Computed values

BEEF-vdW gives MgAl$_2$Se$_4$ [Ima2, #46] (C2 order) an electron band mass of 0.21 m₀.

DFT-PBEsol gives V$_2$MoO$_8$ [Cmm2, #35] (+0.75% uniaxial strain along [100]) an electron band mass of 0.89 m₀.

HSE06+D3(BJ) gives C$_4$H$_6$I$_2$N$_2$Zn [Cmcm, #63] (at 8 GPa) an electron band mass of 1.03 m₀.

TASK gives ScSbTe3 [Cmc21] an electron band mass of 0.33 m₀.

DFT (r2SCAN) gives In$_4$AlAs$_5$ [Cm, #8] an electron band mass of 0.04 m₀.

r²SCAN+D3(BJ) gives CClN [I4mm, #107] (remark: doubtful) an electron band mass of 1.25 m₀.

DFT (r2SCAN) gives Al3GaNPAs2 [Cm] an electron band mass of 0.21 m₀.

DFT (r2SCAN) predicts that KAu$_2$P [I-42d, #122] (-1.5% biaxial strain in the (001) plane) (remark: doubtful) has an electron band mass of 0.38 m₀.

hybrid DFT (HSE06) predicts that MgGaF$_5$ [C2/c, #15] (-2.4% biaxial strain in the (100) plane) has an electron band mass of 0.56 m₀.

TASK predicts that B$_5$AlN$_4$P$_2$ [R3, #146] has an electron band mass of 0.63 m₀.

DFT-PBEsol predicts that Cs$_2$CdAsH [P2$_1$/m, #11] has an electron band mass of 0.37 m₀.

rVV10 gives C$_2$N$_2$O$_6$S$_2$ [C2/c, #15] (at 3 GPa) an electron band mass of 2.51 m₀.

Measurements on unstrained CaO (phase not stated) find an electron mass of 0.5 m_e (700 K, Hall mobility). HSE12 predicts that rock salt calcium oxide [Fm-3m, #225] (-1.2% biaxial strain in the (110) plane) (remark: doubtful) has an electron band mass of 0.53 m₀.

optB88-vdW predicts that SbNSe [P2$_1$/c, #14] (+1% biaxial strain in the (001) plane) (remark: doubtful) has an electron band mass of 0.69 m₀.

mTASK predicts that MoS3 [P63] has an electron band mass of 0.78 m₀.

DFT (r2SCAN) predicts that Cs$_2$LiLuI$_6$ [Fm-3m, #225] has an electron band mass of 0.86 m₀.

r²SCAN+rVV10 gives SnPSe [Pnna, #52] an electron band mass of 0.57 m₀.

HSE06+D3 gives C$_{18}$H$_8$N$_4$O$_2$ [C2/m, #12] (at 1.5 GPa) (remark: doubtful) an electron band mass of 1.27 m₀.

DFT-PBEsol gives C5H10N2Se2 [C2/c] an electron band mass of 2.61 m₀.

DFT-PBEsol gives Pb$_2$CdHgSe$_4$ [I-42m, #121] an electron band mass of 0.25 m₀.

rev-vdW-DF2 gives InGa$_7$Se$_5$S$_3$ [P3m1, #156] an electron band mass of 0.13 m₀.

PBEsol+D3(BJ) gives rock salt sodium fluoride (+1.6% biaxial strain in the (001) plane, other dimensions held) an electron band mass of 0.56 m₀.

r²SCAN+rVV10 gives InAl$_3$STe$_5$ [Cm, #8] (at 3 GPa) (remark: doubtful) an electron band mass of 0.25 m₀.

MVS gives Ga$_3$BP$_4$ [I-42m, #121] an electron band mass of 0.35 m₀.